Simulation summary

* orthorhombic Al₄ZnPd (I222, orthorhombic), In replacing Zn (InZn), doped at 1 in 4, biaxially strained by -1.2% in the (100) plane: AM05 (remark: doubtful: it includes the strain energy of another functional's geometry) substitutional energy 1.29 eV